Relaxed structures from a DFT study of the etch step (*O)2SiF(OH) + HF(g) + NH3(g) → (*O)SiF2(OH) + *OH + NH3(g) (HF breaking the Si-O back bond, with NH3 as the proton's relay) on α-quartz SiO2(0001) with 9.7 geminal silanols per nm²

They can include metastable forms and reference structures, such as a clean host or a free molecule. Learned potentials proposed many of the starting structures, and made any amorphous part.

A slab (F2H31NO83Si35), relaxed in r2SCAN+rVV10 with the first 56 atoms held:
152
Lattice="12.8783 0 0 -6.4392 11.153 0 0 0 27.5" pbc="T T F"
O 4.898 0.035 6
H 0.004 0.703 6.009
O 0.299 1.628 6
H 8.283 2.296 6.009
O 8.578 3.221 6
H 3.683 3.89 6.009
O 3.978 4.815 6
H -0.916 5.483 6.009
O -0.621 6.408 6
H 7.363 7.076 6.009
O 7.658 8.001 6
H 2.764 8.669 6.009
O 3.058 9.595 6
H -1.836 10.263 6.009
H 6.634 0.006 6.192
H 2.035 1.599 6.192
H 10.314 3.192 6.192
H 5.714 4.786 6.192
H 1.115 6.379 6.192
H -3.484 7.972 6.192
H 4.794 9.565 6.192
O 7.541 0.274 6.441
O 2.942 1.867 6.441
O -1.658 3.46 6.441
O 6.621 5.053 6.441
O 2.022 6.647 6.441
O -2.578 8.24 6.441
O 5.701 9.833 6.441
Si 4.106 0.968 7.098
Si -0.493 2.562 7.098
Si 7.786 4.155 7.098
Si 3.187 5.748 7.098
Si -1.413 7.341 7.098
Si 6.866 8.935 7.098
Si 2.267 10.528 7.098
O 9.677 0.513 7.697
O 5.077 2.107 7.697
O 0.478 3.7 7.697
O 8.757 5.293 7.697
O 4.157 6.887 7.697
O -0.442 8.48 7.697
O -5.042 10.073 7.697
O -0.869 1.538 8.291
O 7.41 3.131 8.291
O 2.81 4.724 8.291
O -1.789 6.317 8.291
O 6.49 7.911 8.291
O 1.891 9.504 8.291
O -2.709 11.097 8.291
Si 10.744 0.739 8.89
Si 6.144 2.333 8.89
Si 1.545 3.926 8.89
Si -3.054 5.519 8.89
Si 5.225 7.113 8.89
Si 0.625 8.706 8.89
Si -3.974 10.299 8.89
O 6.618 0.906 9.467
O 2.02 2.51 9.489
O 10.31 4.101 9.476
O 5.696 5.695 9.494
O 1.131 7.292 9.474
O -3.522 8.878 9.502
O 4.804 10.492 9.514
O 10.023 1.578 10.069
O 5.478 3.165 10.102
O 0.838 4.755 10.074
O 9.147 6.355 10.101
O 4.556 7.957 10.093
O -0.075 9.538 10.087
O -4.643 11.14 10.103
Si 1.745 1.483 10.705
Si 9.986 3.07 10.677
Si 5.414 4.66 10.705
Si 0.799 6.25 10.663
Si -3.786 7.845 10.716
Si 4.518 9.444 10.711
Si -0.111 11.038 10.684
O 8.537 3.349 11.324
O 3.934 4.849 11.33
O -0.676 6.503 11.256
O 4.885 0.137 11.361
O 0.286 1.689 11.371
O 7.646 8.041 11.414
O 3.053 9.656 11.353
O 7.466 0.106 11.805
O 2.876 1.734 11.834
O -1.779 3.255 11.83
O 1.892 6.432 11.836
O -2.652 8.096 11.847
O 6.522 4.91 11.858
O 5.641 9.651 11.865
Si -1.329 7.386 12.439
Si 4.189 1.068 12.492
Si -0.461 2.606 12.476
Si 7.843 4.229 12.495
Si 3.197 5.731 12.465
Si 6.911 8.928 12.549
Si 2.332 10.591 12.458
O 9.821 0.558 12.945
O 0.529 3.778 12.959
O 4.223 6.87 12.962
O -0.245 8.46 12.963
O 5.239 2.145 13.051
O 8.88 5.335 13.057
O -4.904 9.996 13.14
O -1.71 6.463 13.699
O 3.736 0.166 13.758
O -0.865 1.739 13.789
O 7.451 3.319 13.758
O 2.784 4.847 13.754
O 6.408 8.051 13.817
O 1.917 9.731 13.763
Si 0.68 8.808 14.248
Si 10.716 0.887 14.255
Si 6.229 2.415 14.326
Si 1.474 4.043 14.25
Si -2.98 5.644 14.285
Si 5.107 7.192 14.266
Si -3.815 10.305 14.286
O 7.012 1.104 14.875
O 2.026 2.686 14.924
O 1.445 7.557 14.941
O -2.294 4.365 14.99
O 5.56 5.845 15.026
O -3.005 9.093 14.95
H 4.39 9.872 14.96
O 4.853 10.732 15.007
H 6.581 0.27 15.143
H 10.165 3.489 15.135
H 1.027 6.69 15.14
H -3.329 8.157 15.122
H 8.86 1.609 15.247
O 9.814 1.823 15.25
H 1.418 2.012 15.238
H -0.331 4.829 15.288
O 0.627 5.001 15.279
O -3.66 6.672 15.337
H 3.26 7.928 15.278
O 4.212 8.165 15.253
H -1.191 9.475 15.267
O -0.233 9.665 15.295
H 5.189 4.052 15.384
O 5.443 3.126 15.533
F -4.66 11.005 15.463
H 6.188 6.041 15.775
H 8.403 6.561 15.912
H 7.061 9.767 16.501
H 5.537 9.162 16.626
F 7.185 6.737 16.762
H 6.842 8.05 16.912
N 6.479 9.104 17.015
H 6.456 9.373 17.992

A slab (F2H31NO83Si35), relaxed in r2SCAN+rVV10 with the first 56 atoms held:
152
Lattice="12.8783 0 0 -6.4392 11.153 0 0 0 27.5" pbc="T T F"
O 4.898 0.035 6
H 0.004 0.703 6.009
O 0.299 1.628 6
H 8.283 2.296 6.009
O 8.578 3.221 6
H 3.683 3.89 6.009
O 3.978 4.815 6
H -0.916 5.483 6.009
O -0.621 6.408 6
H 7.363 7.076 6.009
O 7.658 8.001 6
H 2.764 8.669 6.009
O 3.058 9.595 6
H -1.836 10.263 6.009
H 6.634 0.006 6.192
H 2.035 1.599 6.192
H 10.314 3.192 6.192
H 5.714 4.786 6.192
H 1.115 6.379 6.192
H -3.484 7.972 6.192
H 4.794 9.565 6.192
O 7.541 0.274 6.441
O 2.942 1.867 6.441
O -1.658 3.46 6.441
O 6.621 5.053 6.441
O 2.022 6.647 6.441
O -2.578 8.24 6.441
O 5.701 9.833 6.441
Si 4.106 0.968 7.098
Si -0.493 2.562 7.098
Si 7.786 4.155 7.098
Si 3.187 5.748 7.098
Si -1.413 7.341 7.098
Si 6.866 8.935 7.098
Si 2.267 10.528 7.098
O 9.677 0.513 7.697
O 5.077 2.107 7.697
O 0.478 3.7 7.697
O 8.757 5.293 7.697
O 4.157 6.887 7.697
O -0.442 8.48 7.697
O -5.042 10.073 7.697
O -0.869 1.538 8.291
O 7.41 3.131 8.291
O 2.81 4.724 8.291
O -1.789 6.317 8.291
O 6.49 7.911 8.291
O 1.891 9.504 8.291
O -2.709 11.097 8.291
Si 10.744 0.739 8.89
Si 6.144 2.333 8.89
Si 1.545 3.926 8.89
Si -3.054 5.519 8.89
Si 5.225 7.113 8.89
Si 0.625 8.706 8.89
Si -3.974 10.299 8.89
O 6.636 0.914 9.467
O 2.022 2.508 9.482
O 10.313 4.101 9.48
O 5.688 5.687 9.48
O 1.074 7.292 9.518
O -3.517 8.877 9.488
O 4.8 10.479 9.487
O 10.039 1.559 10.078
O 5.467 3.16 10.099
O 0.852 4.758 10.088
O 9.146 6.361 10.094
O 4.571 7.952 10.106
O -0.075 9.551 10.081
O -4.632 11.141 10.108
Si 1.757 1.487 10.706
Si 9.992 3.054 10.668
Si 5.418 4.657 10.696
Si 0.798 6.241 10.718
Si -3.76 7.851 10.712
Si 4.537 9.45 10.703
Si -0.097 11.046 10.682
O 8.509 3.267 11.263
O 4.906 0.168 11.362
O 0.297 1.691 11.37
O 3.956 4.85 11.355
O -0.649 6.426 11.416
O 7.686 8.066 11.434
O 3.081 9.655 11.369
O 7.481 0.096 11.807
O 2.892 1.756 11.828
O -1.783 3.237 11.831
O 6.552 4.91 11.821
O 1.945 6.457 11.839
O -2.6 8.111 11.806
O 5.68 9.692 11.828
Si 7.873 4.202 12.419
Si 4.212 1.105 12.487
Si -0.453 2.604 12.475
Si 3.234 5.746 12.488
Si -1.351 7.384 12.52
Si 6.955 9.001 12.532
Si 2.346 10.587 12.466
O 8.999 5.264 12.87
O 9.824 0.563 12.958
O 5.259 2.19 13.049
O 0.543 3.771 12.957
O 4.292 6.85 13.007
O -0.243 8.444 13.024
O -4.866 10.081 13.105
O 7.488 3.359 13.734
O 3.771 0.207 13.758
O -0.846 1.727 13.788
O 2.787 4.877 13.776
O -1.873 6.605 13.835
O 6.435 8.16 13.817
O 1.936 9.728 13.775
Si -3.071 5.587 14.244
Si 10.733 0.884 14.257
Si 6.266 2.457 14.311
Si 1.47 4.072 14.256
Si 5.219 7.201 14.276
Si 0.695 8.823 14.288
Si -3.827 10.404 14.301
O 7.038 1.135 14.851
O -2.215 4.359 14.877
O 2.028 2.743 14.972
O 5.88 5.919 15.013
O 1.46 7.583 15.003
O -3.069 9.187 15.02
H 4.388 9.875 15
O 4.887 10.71 14.983
H 6.603 0.306 15.125
H 10.244 3.515 15.142
H 6.864 5.915 15.069
H 1.446 2.025 15.232
H -0.366 4.874 15.22
O 0.595 5.049 15.241
O 8.653 6.132 15.234
H 1.037 6.71 15.172
H 8.89 1.609 15.264
O 9.849 1.797 15.284
H 3.311 7.828 15.294
O 4.27 8.034 15.335
H -1.173 9.535 15.295
O -0.212 9.71 15.317
H 5.38 4.144 15.437
F -4.717 11.148 15.409
O 5.514 3.188 15.528
H -3.541 8.732 15.785
H 8.719 6.817 15.95
H 6.286 9.995 16.296
F -4.339 8.063 16.844
H 5.566 8.631 16.835
H 7.325 8.709 16.921
N 6.36 9.254 17.001
H 6.277 9.669 17.922

A slab (F2H31NO83Si35), relaxed in r2SCAN+rVV10 with the first 56 atoms held:
152
Lattice="12.8783 0 0 -6.4392 11.153 0 0 0 27.5" pbc="T T F"
O 4.898 0.035 6
H 0.004 0.703 6.009
O 0.299 1.628 6
H 8.283 2.296 6.009
O 8.578 3.221 6
H 3.683 3.89 6.009
O 3.978 4.815 6
H -0.916 5.483 6.009
O -0.621 6.408 6
H 7.363 7.076 6.009
O 7.658 8.001 6
H 2.764 8.669 6.009
O 3.058 9.595 6
H -1.836 10.263 6.009
H 6.634 0.006 6.192
H 2.035 1.599 6.192
H 10.314 3.192 6.192
H 5.714 4.786 6.192
H 1.115 6.379 6.192
H -3.484 7.972 6.192
H 4.794 9.565 6.192
O 7.541 0.274 6.441
O 2.942 1.867 6.441
O -1.658 3.46 6.441
O 6.621 5.053 6.441
O 2.022 6.647 6.441
O -2.578 8.24 6.441
O 5.701 9.833 6.441
Si 4.106 0.968 7.098
Si -0.493 2.562 7.098
Si 7.786 4.155 7.098
Si 3.187 5.748 7.098
Si -1.413 7.341 7.098
Si 6.866 8.935 7.098
Si 2.267 10.528 7.098
O 9.677 0.513 7.697
O 5.077 2.107 7.697
O 0.478 3.7 7.697
O 8.757 5.293 7.697
O 4.157 6.887 7.697
O -0.442 8.48 7.697
O -5.042 10.073 7.697
O -0.869 1.538 8.291
O 7.41 3.131 8.291
O 2.81 4.724 8.291
O -1.789 6.317 8.291
O 6.49 7.911 8.291
O 1.891 9.504 8.291
O -2.709 11.097 8.291
Si 10.744 0.739 8.89
Si 6.144 2.333 8.89
Si 1.545 3.926 8.89
Si -3.054 5.519 8.89
Si 5.225 7.113 8.89
Si 0.625 8.706 8.89
Si -3.974 10.299 8.89
O 6.632 0.908 9.462
O 2.021 2.504 9.476
O 10.303 4.107 9.495
O 5.708 5.697 9.488
O 1.091 7.283 9.484
O -3.516 8.878 9.492
O 4.787 10.483 9.502
O 10.043 1.583 10.081
O 5.49 3.167 10.106
O 0.85 4.751 10.089
O 9.141 6.361 10.097
O 4.551 7.954 10.094
O -0.068 9.534 10.086
O -4.644 11.13 10.101
Si 1.739 1.476 10.688
Si 10.023 3.072 10.707
Si 5.451 4.666 10.707
Si 0.797 6.245 10.686
Si -3.778 7.852 10.714
Si 4.512 9.444 10.71
Si -0.111 11.033 10.668
O 4.861 0.115 11.296
O 0.282 1.661 11.348
O 3.978 4.861 11.348
O 8.592 3.329 11.407
O -0.656 6.452 11.356
O 7.664 8.076 11.424
O 3.048 9.657 11.365
O 7.441 0.096 11.817
O 2.869 1.729 11.819
O -1.703 3.267 11.821
O 6.579 4.92 11.839
O 1.934 6.461 11.813
O -2.628 8.099 11.824
O 5.643 9.673 11.847
Si 4.188 1.044 12.431
Si 3.251 5.793 12.446
Si -0.42 2.568 12.488
Si 7.88 4.256 12.534
Si -1.344 7.387 12.487
Si 6.925 8.981 12.544
Si 2.314 10.587 12.465
O 4.287 6.923 12.934
O 9.785 0.571 12.955
O 5.26 2.122 12.954
O 0.666 3.645 12.999
O -0.252 8.477 12.969
O 8.928 5.346 13.095
O -4.912 10.085 13.109
O 3.773 0.165 13.724
O -0.841 1.66 13.765
O 7.409 3.368 13.8
O 2.832 4.947 13.763
O -1.772 6.569 13.802
O 6.432 8.127 13.825
O 1.902 9.742 13.784
Si 10.726 0.846 14.242
Si 6.172 2.445 14.261
Si 1.579 4.061 14.264
Si -2.902 5.53 14.341
Si 5.194 7.178 14.254
Si 0.654 8.827 14.265
Si -3.854 10.397 14.286
O -1.991 4.212 14.659
O 6.92 1.18 14.939
O 5.853 5.904 14.949
H 4.372 9.808 14.948
O 2.334 2.817 14.999
O 1.406 7.571 14.967
O -3.137 9.176 15.032
O 4.851 10.658 14.953
H 6.502 0.322 15.147
H 10.452 3.435 15.063
H 5.46 5.031 15.134
H -0.308 4.742 15.185
H 0.985 6.705 15.152
H 3.276 7.821 15.241
H 8.927 1.65 15.293
O 9.891 1.775 15.297
H 1.865 2.02 15.268
H 4.268 3.079 15.259
O 5.22 3.277 15.3
O 0.65 4.947 15.269
O 4.23 8.04 15.29
H -1.221 9.491 15.297
O -0.267 9.701 15.294
F 1.758 0.098 15.368
O 9.277 5.912 15.715
H -3.707 8.691 15.719
H 8.711 6.674 15.949
H 5.998 10.062 16.434
F 8.203 8.078 16.609
H 5.33 8.661 16.926
H 7.088 8.727 16.866
N 6.126 9.282 17.086
H 6.119 9.622 18.04

A slab (F2H31NO83Si35), relaxed in r2SCAN+rVV10 with the first 56 atoms held:
152
Lattice="12.8783 0 0 -6.4392 11.153 0 0 0 27.5" pbc="T T F"
O 4.898 0.035 6
H 0.004 0.703 6.009
O 0.299 1.628 6
H 8.283 2.296 6.009
O 8.578 3.221 6
H 3.683 3.89 6.009
O 3.978 4.815 6
H -0.916 5.483 6.009
O -0.621 6.408 6
H 7.363 7.076 6.009
O 7.658 8.001 6
H 2.764 8.669 6.009
O 3.058 9.595 6
H -1.836 10.263 6.009
H 6.634 0.006 6.192
H 2.035 1.599 6.192
H 10.314 3.192 6.192
H 5.714 4.786 6.192
H 1.115 6.379 6.192
H -3.484 7.972 6.192
H 4.794 9.565 6.192
O 7.541 0.274 6.441
O 2.942 1.867 6.441
O -1.658 3.46 6.441
O 6.621 5.053 6.441
O 2.022 6.647 6.441
O -2.578 8.24 6.441
O 5.701 9.833 6.441
Si 4.106 0.968 7.098
Si -0.493 2.562 7.098
Si 7.786 4.155 7.098
Si 3.187 5.748 7.098
Si -1.413 7.341 7.098
Si 6.866 8.935 7.098
Si 2.267 10.528 7.098
O 9.677 0.513 7.697
O 5.077 2.107 7.697
O 0.478 3.7 7.697
O 8.757 5.293 7.697
O 4.157 6.887 7.697
O -0.442 8.48 7.697
O -5.042 10.073 7.697
O -0.869 1.538 8.291
O 7.41 3.131 8.291
O 2.81 4.724 8.291
O -1.789 6.317 8.291
O 6.49 7.911 8.291
O 1.891 9.504 8.291
O -2.709 11.097 8.291
Si 10.744 0.739 8.89
Si 6.144 2.333 8.89
Si 1.545 3.926 8.89
Si -3.054 5.519 8.89
Si 5.225 7.113 8.89
Si 0.625 8.706 8.89
Si -3.974 10.299 8.89
O 6.627 0.909 9.462
O 2.045 2.509 9.47
O 10.3 4.106 9.5
O 5.715 5.693 9.474
O 1.092 7.289 9.506
O -3.492 8.896 9.517
O 4.779 10.473 9.483
O 10.058 1.575 10.09
O 5.451 3.154 10.087
O 0.863 4.752 10.096
O 9.14 6.366 10.087
O 4.544 7.952 10.097
O -0.064 9.542 10.09
O -4.673 11.142 10.084
Si 1.718 1.487 10.676
Si 9.993 3.066 10.701
Si 5.4 4.655 10.671
Si 0.806 6.244 10.707
Si -3.771 7.849 10.719
Si 4.5 9.45 10.702
Si -0.104 11.041 10.676
O 4.871 0.124 11.323
O 0.264 1.763 11.31
O 8.518 3.281 11.321
O 3.917 4.877 11.263
O -0.658 6.428 11.361
O 7.658 8.075 11.394
O 3.055 9.69 11.384
O 7.454 0.132 11.811
O 2.819 1.692 11.848
O 6.492 4.862 11.84
O 5.647 9.689 11.819
O -1.785 3.284 11.868
O 1.926 6.458 11.857
O -2.638 8.054 11.859
Si 4.161 1.036 12.448
Si 3.246 5.744 12.447
Si -0.458 2.611 12.486
Si 7.804 4.17 12.47
Si -1.355 7.321 12.516
Si 6.917 8.984 12.51
Si 2.316 10.621 12.49
O 9.778 0.598 13.015
O 5.156 2.173 12.985
O 8.837 5.297 12.972
O 4.321 6.811 12.988
O -0.27 8.383 13.05
O 0.547 3.738 13.061
O -4.901 10.076 13.068
O -0.819 1.647 13.727
O 2.853 4.795 13.695
O 3.751 0.157 13.751
O 7.396 3.285 13.755
O -1.827 6.434 13.785
O 6.449 8.122 13.784
O 1.859 9.761 13.772
Si 10.794 0.779 14.269
Si 6.126 2.43 14.271
Si 1.527 4.096 14.301
Si -3.143 5.626 14.275
Si 5.223 7.191 14.281
Si 0.674 8.805 14.303
Si -3.861 10.336 14.264
H 2.009 1.916 14.744
O 5.015 10.602 14.877
O 6.725 1.127 14.96
O 10.145 4.27 15.038
O 6.017 5.976 14.995
O 1.502 7.61 15.006
O -3.138 9.091 14.962
H 6.329 0.256 15.139
H -3.563 8.205 15.117
H 4.567 9.76 15.086
O 1.998 2.784 15.157
H 5.642 5.089 15.184
H 1.145 6.707 15.208
O 8.869 6.65 15.225
H 3.305 7.867 15.243
H 9.805 2.48 15.329
O 5.285 3.402 15.302
O 0.867 5.133 15.342
H 7.915 6.452 15.274
O 4.27 8.04 15.297
H -1.227 9.4 15.309
O -0.285 9.643 15.332
F 1.782 0.025 15.37
H 4.334 3.24 15.361
O 10.09 1.563 15.506
H -2.037 4.303 15.758
H 0.143 4.797 15.967
H 0.317 1.464 16.422
H 11.562 1.369 16.741
F -0.904 4.196 16.778
H -0.554 2.849 17.001
N -0.42 1.761 17.06
H -0.2 1.45 17.999

A slab (FH27O83Si35), relaxed in r2SCAN+rVV10 with the first 56 atoms held:
146
Lattice="12.8783 0 0 -6.4392 11.153 0 0 0 27.5" pbc="T T F"
O 4.898 0.035 6
H 0.004 0.703 6.009
O 0.299 1.628 6
H 8.283 2.296 6.009
O 8.578 3.221 6
H 3.683 3.89 6.009
O 3.978 4.815 6
H -0.916 5.483 6.009
O -0.621 6.408 6
H 7.363 7.076 6.009
O 7.658 8.001 6
H 2.764 8.669 6.009
O 3.058 9.595 6
H -1.836 10.263 6.009
H 6.634 0.006 6.192
H 2.035 1.599 6.192
H 10.314 3.192 6.192
H 5.714 4.786 6.192
H 1.115 6.379 6.192
H -3.484 7.972 6.192
H 4.794 9.565 6.192
O 7.541 0.274 6.441
O 2.942 1.867 6.441
O -1.658 3.46 6.441
O 6.621 5.053 6.441
O 2.022 6.647 6.441
O -2.578 8.24 6.441
O 5.701 9.833 6.441
Si 4.106 0.968 7.098
Si -0.493 2.562 7.098
Si 7.786 4.155 7.098
Si 3.187 5.748 7.098
Si -1.413 7.341 7.098
Si 6.866 8.935 7.098
Si 2.267 10.528 7.098
O 9.677 0.513 7.697
O 5.077 2.107 7.697
O 0.478 3.7 7.697
O 8.757 5.293 7.697
O 4.157 6.887 7.697
O -0.442 8.48 7.697
O -5.042 10.073 7.697
O -0.869 1.538 8.291
O 7.41 3.131 8.291
O 2.81 4.724 8.291
O -1.789 6.317 8.291
O 6.49 7.911 8.291
O 1.891 9.504 8.291
O -2.709 11.097 8.291
Si 10.744 0.739 8.89
Si 6.144 2.333 8.89
Si 1.545 3.926 8.89
Si -3.054 5.519 8.89
Si 5.225 7.113 8.89
Si 0.625 8.706 8.89
Si -3.974 10.299 8.89
O 6.646 0.917 9.474
O 2.044 2.508 9.472
O 10.301 4.106 9.5
O 5.691 5.694 9.495
O 1.099 7.285 9.487
O -3.503 8.884 9.495
O 4.781 10.476 9.486
O 10.058 1.574 10.09
O 5.449 3.159 10.087
O 0.863 4.752 10.097
O 9.133 6.36 10.087
O 4.541 7.96 10.094
O -0.051 9.543 10.093
O -4.664 11.134 10.089
Si 1.729 1.48 10.675
Si 9.997 3.064 10.7
Si 5.398 4.65 10.694
Si 0.814 6.249 10.692
Si -3.79 7.849 10.703
Si 4.507 9.455 10.71
Si -0.084 11.043 10.686
O 4.881 0.13 11.304
O 0.265 1.733 11.296
O 8.527 3.278 11.33
O 3.927 4.851 11.333
O -0.65 6.451 11.343
O 7.652 8.077 11.398
O 3.073 9.708 11.409
O 7.463 0.115 11.837
O 2.831 1.687 11.842
O 6.513 4.867 11.841
O 1.936 6.473 11.836
O -2.652 8.072 11.833
O 5.659 9.689 11.819
O -1.769 3.281 11.857
Si 4.174 1.029 12.442
Si -0.457 2.575 12.47
Si 7.82 4.171 12.479
Si 3.237 5.768 12.47
Si -1.351 7.373 12.47
Si 6.92 8.987 12.523
Si 2.336 10.628 12.529
O 5.18 2.167 12.966
O 0.57 3.708 13.022
O 8.875 5.287 12.977
O 4.317 6.832 13.001
O -0.289 8.467 12.982
O 9.77 0.612 13.079
O -4.9 10.077 13.082
O 3.795 0.114 13.725
O -0.812 1.651 13.732
O 7.407 3.298 13.769
O 2.785 4.893 13.761
O -1.791 6.498 13.764
O 6.467 8.102 13.79
O 1.883 9.717 13.791
Si -3.081 5.648 14.249
Si 10.823 0.774 14.328
Si 6.141 2.417 14.259
Si 1.56 3.975 14.26
Si 5.251 7.164 14.288
Si 0.643 8.809 14.265
Si -3.852 10.357 14.268
O 5.055 10.543 14.783
O 6.767 1.106 14.915
O 6.059 5.92 14.94
O 1.384 7.512 14.915
O 2.308 2.72 14.961
O 10.362 4.316 14.994
O -3.147 9.098 14.976
H 0.9 6.699 15.125
H -3.579 8.23 15.149
H 6.341 0.266 15.15
H 1.868 1.89 15.192
H -1.567 4.317 15.173
H 5.66 5.054 15.167
H 4.586 9.782 15.156
H 4.319 3.155 15.304
O 5.268 3.352 15.295
H 7.943 6.382 15.252
O 8.9 6.578 15.251
H 3.349 7.795 15.273
H -1.241 9.397 15.305
O -0.292 9.614 15.334
F 1.822 0.068 15.37
H 9.847 2.431 15.445
O 0.627 4.77 15.375
O 4.305 7.943 15.366
O 10.148 1.524 15.583
H 0.892 4.643 16.291
